First-principles data

α-quartz SiO2, Sn substituting for Si, charge -1, spin 1/2, about C1 symmetry, nucleus: O with 2 Si at 1.60 to 1.64 Å, 3.31 Å from the atom with the most spin
functional: r2SCAN on HSE06 geometries
remark: a lower, rearranged state exists
quadrupole coupling eQVzz/h of ¹⁷O: -5.30 MHz
net spin on the atom (in its Voronoi cell): 0.028 electrons

aqueous Si–Cl bond breaking by H2O with HF as promoter in Si(SiH3)3–Cl (cluster model for Si following halogen-based etching), explicit solvation by 3 further H2O, 1 mol dm⁻³ etchant, by an associative mechanism
functional: ωB97M-V/C-PCM//B3LYP-D4
remark: this method missed its lab check
Gibbs energy of the reactant complex relative to the separated reactants (25 °C): 34.3 kJ/mol
Gibbs energy of the intermediate relative to the separated reactants (adduct, 25 °C): 30.7 kJ/mol
Gibbs energy of the second transition state relative to the separated reactants (Si-Cl breaks and H transfer, 25 °C): 40.0 kJ/mol
Gibbs energy of the product complex relative to the separated reactants (25 °C): 32.9 kJ/mol

gaseous Ir(O)H⁻, doublet, anion of: hydridooxoiridium
functional: ωB97X-D3(BJ)
Hirshfeld charge on the Ir atom: -0.41 e
Hirshfeld charge on the O atom: -0.44 e
Hirshfeld charge on the H atom: -0.15 e
Hirshfeld spin population on the Ir atom: 0.72
Hirshfeld spin population on the O atom: 0.28
Hirshfeld spin population on the H atom: 0.00

monoclinic HfO2 of space group P21/c doped with Al (6.25% of cation sites) and Si (3.12% of cation sites), compensated by vacancies on 1.56% of O sites, fully relaxed, single Hf29Al2SiO63 SQS
functional: r2SCAN+rVV10
monoclinic angle: 99.2 degrees
volume per cation site: 33.99 Å³

SiHMe3 adsorbed on bare Mo(110), not dissociated, surface concentration 0.89E14 cm-2
functional: vdW-DF2
remark: the same calculation in r2SCAN+rVV10 missed its lab check; at best metastable, as a reacted form is lower in r2SCAN+rVV10
adsorption energy (negative if bound): -0.34 eV

Al(CH2CHCH2)I on Al/Rh-terminated RhAl(110)
functional: rev-vdW-DF2
shortest bond from adsorbate Al to surface Rh: 2.37 Å
shortest bond from adsorbate Al to surface Al: 2.71 Å
shortest bond from adsorbate C to surface Rh: 2.23 Å
shortest bond from adsorbate I to surface Rh: 2.86 Å
longest C-C bond length within the adsorbate: 1.50 Å
Al-C bond length within the adsorbate: 2.02 Å

β-Ga2O3 (C2/m), Mg on Ga's site next to interstitial H, charge 0, at a 6-fold site of Ga, C1 symmetry, local vibrational mode: the 2nd highest of 2, a bend or wag of H across its bond to O
functional: RPBE at r2SCAN's lattice
harmonic wavenumber: 1181 cm-1

gas-phase ion-pair formation e⁻ + AlH2(NHMe) → AlH(NHMe)⁺ + H⁻ + e⁻
functional: B2GP-PLYP-D3(BJ)//ωB97X-D3(BJ)
remark: not checked against measurements
thermochemical threshold energy at 0 K: 9.76 eV

gas-phase oxidative addition Pt(acac)2 + HCl → PtH(acac)2Cl, acac: acetylacetonate
functional: PBE0-D3(BJ)//ωB97X-D3(BJ)
remark: the same calculation in ωB97M-V missed its lab check on activation energies; a far lower saddle may exist
activation enthalpy at 298 K (from separated reactants, singlet path): 265.9 kJ/mol

the asymmetric 26.5° grain boundary (7 -12 4)/(-13 -6 2) (Σ19) in CsCl-type NiAl
functional: DFT (r2SCAN)
remark: not checked against measurements
grain boundary energy: 1.04 J/m²

*Al(C2H5)I2 → *AlI2 + *C2H5 on the Al-terminated (110) facet of Al3Ta
functional: rev-vdW-DF2
Al-C distance in the transition state (breaking bond): 3.77 Å
magnitude of the transition state's imaginary frequency (rigid slab): 65 cm-1
net Bader charge on the adsorbate in the transition state: -1.26 e
zero-point correction to the forward barrier: -0.04 eV

am-In2O3, O atom (bonded to 3 In; 3.21 Å from the defect) at an O vacancy (charge +2; the missing O was bonded to 4 In; nearest metals In at 2.3 Å, In at 2.5 Å, In at 2.5 Å, In at 2.6 Å and In at 3.1 Å)
functional: DFT (r2SCAN)
remark: not checked against measurements; a learned potential made the glass; without the cell's charged background, about 0.2 eV higher per unit of positive charge; with the core hole its sign may differ
initial-state O 1s binding-energy shift (relative to its element's mean in the defect-free film): 0.11 eV
initial-state O 1s binding-energy shift (relative to the same atom without the defect): 0.33 eV

rhombohedral-stacked bilayer BN (Ab Bc from bottom to top), biaxial strain of -1%, stacking sequence read from the bottom up, capital letters denote anions
functional: rev-vdW-DF2 with spin-orbit coupling
remark: not checked against measurements
mean electrostatic potential at the upper layer's atoms minus the lower's: 123.3 mV

sinoite (Si2N2O), O on the N site, C1 geometry, q = -1
functional: HSE06 at r2SCAN's lattice
bond length O-Si (the shortest at the defect): 1.582 Å

amorphous In-Ga oxide (In:Ga = 1:5), O atom (bonded to 3 Ga; 3.26 Å from the defect) at interstitial H (charge -1; as a hydroxyl; nearest metals Ga at 2.5 Å, Ga at 2.5 Å, Ga at 2.7 Å, Ga at 3.0 Å and Ga at 3.1 Å)
functional: DFT (r2SCAN)
remark: not checked against measurements; a learned potential made the glass; metals trap two of the electrons, and in HSE06 such forms are almost never as stable as charge +1; includes a lasting rearrangement of the glass; without the cell's charged background, about 0.2 eV higher per unit of positive charge; with the core hole its sign may differ
initial-state O 1s binding-energy shift (relative to its element's mean in the defect-free film): 0.09 eV
initial-state O 1s binding-energy shift (relative to the same atom without the defect): -0.10 eV

Mn at the coherent twin boundary of a Σ3 (111)[1-10] symmetric tilt bicrystal of fcc Cu, solute in place of Cu, solute density per area 3.01 nm⁻²
functional: DFT-PBEsol
remark: the solute's site lies off the boundary plane
magnetic moment of the Mn solute: 3.46 μB